DFT results

compound  space group  system  theory  remark  largest spin moment on one atom [μB]
tetragonal GeO2  -  N(O), 1 in every 16 substituted  DFT-PBE  doubtful  0.304
In2Ga2P3As  Cmm2  Va(In)^{0}, 32-atom supercell  DFT-PBE  -  0.131